Calculated properties

With r²SCAN, we obtain for CaFeO2 in P-421m a largest atomic moment of 3.23 μB, a magnetisation of 0.00 T and a lead of parallel spins over the best other order of -102 meV per magnetic atom.